Within r²SCAN, BiIn (R-3m) is found to have an enthalpy of formation of 0.1 eV/atom.

GeO4Zr (P2/c) was studied in r2SCAN+D3(BJ)-ATM, where its enthalpy of formation equals -2.7 eV/atom.

ordered ZnSe0.5Te0.5 (P-6m2) was studied in GGA-PBE (remark: doubtful), where its enthalpy of formation equals -0.2 eV/atom.

Within vdW-DF-cx, BeS5Zn4 (I-4m2) (remark: doubtful: it includes the strain energy of another functional's geometry) is found to have an enthalpy of formation of -0.9 eV/atom.

Within DFT-LDA, Al4PAs2Sb (Pmm2) (remark: doubtful: it includes the strain energy of another functional's geometry) is found to have an enthalpy of formation of -0.4 eV/atom.

Within PET-OMAD-S (machine-learned potential), AsGaIn2P2 (Imm2) is found to have an enthalpy of formation of -0.2 eV/atom.

Within r²SCAN, Mg2S3SeZn2 (P1) (P1 order with 50% unlike pairs) is found to have an enthalpy of formation of -1.3 eV/atom.

Within GGA-PBEsol, CN2Nb2Ta (C2) (remark: doubtful: it includes the strain energy of another functional's geometry) is found to have an enthalpy of formation of -1.1 eV/atom.

AuSbTe2 (R3m) was studied in r²SCAN (remark: doubtful: it includes the strain energy of another functional's geometry), where its enthalpy of formation equals 0.0 eV/atom.

Al4Mn8Sc (C2) was studied in GGA-PBE, where its enthalpy of formation equals -0.2 eV/atom.

ClCs2K2N (Pm) was studied in PBE+D3(BJ) (remark: doubtful: it includes the strain energy of another functional's geometry), where its enthalpy of formation equals -0.4 eV/atom.

C4Si3Ta (P3m1) was studied in GGA-PBE, where its enthalpy of formation equals -0.1 eV/atom.